Calculated properties

* orthorhombic SnWO5 (Pmc21, #26), -1.6% isotropic strain within the (100) plane: MACE-MPA-0 (machine-learned potential) (remark: doubtful: it relaxed to a cell whose proportions differ from the given one's by over 8%) mean in-plane normal stress in the tension-positive convention -0.572 GPa
* orthorhombic Mg3B2VO8 (Pmc21, #26): PBE+U maximum local spin moment 1.050 Bohr magnetons
* tetragonal Li2SrTa2O7 (I4/mmm, #139), under biaxial strain of +2.4% in the (001) plane, other dimensions fixed: SevenNet-l3i5 (machine-learned potential) (remark: without LO-TO splitting) top zone-centre optical mode 756 cm⁻¹
* IrPdGe (P-62m): MS2 density of states within about 0.2 eV of the Fermi energy 0.659 states/eV per atom